First-principles data

| Crystal | Space group | System | Method | Result |
|---|---|---|---|---|
| As2 Be1 In2 P2 Sn1 | C2, no. 5 | P = 2 GPa | DFT (r2SCAN) | theoretical E_g (direct) 1.007 eV |
| ordered Cd₀.₄Hg₀.₄Zn₀.₂S | Cm, no. 8 | - | hybrid DFT (HSE06) | volume per atom 24.4 Å³ per atom |
| Ag3 Cu2 | C2/m, no. 12 | - | MACE-MPA-0 (machine-learned potential) | VRH shear modulus G 21.69 GPa; Young's modulus E in the Hill approximation 60.54 GPa; Hill-averaged Poisson ratio 0.395; aggregate compressional wave velocity V_P 3.630 km s⁻¹; aggregate shear-wave velocity V_S 1.510 km s⁻¹; Debye temperature from elastic constants 203.0 K |
| Ca1 O4 Ra3 | Cmmm, no. 65 | - | r2SCAN+D4 | electron effective mass m* 0.52 m0 |